Simulation summary

Compound  Symmetry  Method  Result  experimental value
BePt6RhTiSi  Imm2, #44  r2SCAN  density 15.48 g/cm³; energy above competing phases 24 meV/atom; cohesive energy 6.03 eV/atom; states at Fermi level 0.35 per eV per atom  -
TiCrN2  R-3m, #166  r2SCAN  density 5.79 g/cm³; energy above competing phases 29 meV/atom; cohesive energy 5.81 eV/atom; states at Fermi level 0.25 per eV per atom  -
AuTa5  P4/mmm, #123  r2SCAN  density 17.06 g/cm³; cohesive energy 7.23 eV/atom; states at Fermi level 0.867 per eV per atom  -
Mo2FeAl4B2  Pmmn  r2SCAN  density 5.78 g/cm³; energy above competing phases 7 meV/atom; cohesive energy 5.14 eV/atom; states at Fermi level 0.16 per eV per atom  -
HgBiO2Cl  Pnma, #62  r2SCAN+rVV10  density 7.71 g/cm³; energy above competing phases 57 meV/atom; cohesive energy 3.08 eV/atom  -
CuTaSi  P-62m, #189  r2SCAN  density 10.87 g/cm³; energy above competing phases 141 meV/atom; cohesive energy 5.81 eV/atom; states at Fermi level 0.84 per eV per atom  -
Zn4Ga5Al3O16  Pmma  r2SCAN  density 5.61 g/cm³; energy above competing phases 5 meV/atom; cohesive energy 5.04 eV/atom  -
CuAlGe2P4  I-4  r2SCAN+rVV10  density 3.87 g/cm³; energy above competing phases -5 meV/atom; cohesive energy 4.06 eV/atom  -
NiS  Fm-3m, #225  r2SCAN  density 5.37 g/cm³; energy above competing phases 37 meV/atom; cohesive energy 4.25 eV/atom  NiS (phase not stated): density 5500 kg/m³, cohesive energy 797 kJ/mol (heats of formation)
Sr3Hf2O7  Cmc21  r2SCAN  density 6.95 g/cm³; energy above competing phases 6 meV/atom; cohesive energy 6.70 eV/atom  -
Cu3Sn2Si3P6  I-43m  r2SCAN  density 4.60 g/cm³; energy above competing phases 74 meV/atom; cohesive energy 3.89 eV/atom  -
Ta2BiLaCa4O12  R3, #146  r2SCAN  density 6.30 g/cm³; energy above competing phases 40 meV/atom; cohesive energy 6.33 eV/atom  -